We ran r2SCAN meta-GGA on Au3NbSe4 [P-43m] and found that its harmonic mean of the directional hole effective masses is 0.431 m_0. We ran evGW0@PBEsol on NaK3TiS4 [P-43m] and found that its calculated direct gap E_g,dir is 3.829 eV. When Ti2MoAl5 [Pmmm] is calculated with MACE-MPA-0 (machine-learned potential), the ΔE_f is -0.37 eV/atom. When BiRhF6 [R-3] is calculated with SevenNet-0 (machine-learned potential) (remark: without LO-TO splitting), the highest phonon wavenumber at q = 0 (without LO–TO splitting) is 502 1/cm.